Simulation summary

r2SCAN+U predicts that Cu1 O14 Po2 S2 Yb2 (space group No. 2) has a density of 6.22 g/cm³ and a formation energy with spin-orbit coupling of -1.898 eV/atom.

r2SCAN+rVV10 gives Er2 Se6 Tl3 Y1 (space group No. 12) a nearest neighbours (Er–Se) of 2.84 Å, a nearest neighbours (Y–Se) of 2.86 Å and a nearest neighbours (Tl–Se) of 3.27 Å.